[PBEsol] (112̄0) LiNiOS surface (space group R3m, No. 160), d_slab = 4.6 Å: mean distance to the nearest neighbour = 1.931 Å, distance between the film's outermost nuclei = 3.232 Å, shortest distance between two atoms = 1.823 Å
[LDA] MgZnO2 (space group P4/mmm), (110) surface, 6.3 Å film: mean distance to the nearest neighbour = 2.084 Å, distance between the film's outermost nuclei = 4.286 Å, shortest distance between two atoms = 2.067 Å
[PBEsol] (101̄0) AlCu surface (space group R3̄m, No. 166), d_slab = 6.4 Å: mean distance to the nearest neighbour = 2.490 Å, distance between the film's outermost nuclei = 5.066 Å, shortest distance between two atoms = 2.466 Å
[r2SCAN] ZrTiO4 (space group P21), (001) surface, 5.1 Å film: mean distance to the nearest neighbour = 1.942 Å, distance between the film's outermost nuclei = 4.398 Å, shortest distance between two atoms = 1.901 Å
[PBE] (001) TaNb₂ surface (space group Fmmm, No. 69), d_slab = 14.0 Å: mean distance to the nearest neighbour = 2.806 Å, distance between the film's outermost nuclei = 11.49 Å, shortest distance between two atoms = 2.781 Å
[PBEsol] (112̄0) MgAl₂Si₂ surface (space group P3̄m1, No. 164), d_slab = 4.1 Å: mean distance to the nearest neighbour = 2.532 Å, distance between the film's outermost nuclei = 2.457 Å, shortest distance between two atoms = 2.484 Å
[PBEsol] (110) CoPd₂Ni surface (space group Pmmm, No. 47), d_slab = 6.4 Å: mean distance to the nearest neighbour = 2.546 Å, distance between the film's outermost nuclei = 4.298 Å, shortest distance between two atoms = 2.530 Å
[LDA] (110) SrMgScCd surface (space group P4mm, No. 99), d_slab = 10.4 Å: mean distance to the nearest neighbour = 3.003 Å, distance between the film's outermost nuclei = 8.655 Å, shortest distance between two atoms = 2.810 Å
[PBE] (100) rutile-type tungsten dioxide surface, d_slab = 12.5 Å: mean distance to the nearest neighbour = 1.946 Å, distance between the film's outermost nuclei = 12.57 Å, shortest distance between two atoms = 1.874 Å
[PBEsol] (112̄0) polar lithium osmate surface, d_slab = 5.0 Å: mean distance to the nearest neighbour = 1.870 Å, distance between the film's outermost nuclei = 4.945 Å, shortest distance between two atoms = 1.763 Å
[PBEsol] (110) CsCl-type YCu surface, d_slab = 12.1 Å: mean distance to the nearest neighbour = 2.855 Å, distance between the film's outermost nuclei = 9.792 Å, shortest distance between two atoms = 2.788 Å
[PBEsol] Si2CGe (space group R3m), (11-20) surface, 5.1 Å film: mean distance to the nearest neighbour = 1.998 Å, distance between the film's outermost nuclei = 4.704 Å, shortest distance between two atoms = 1.806 Å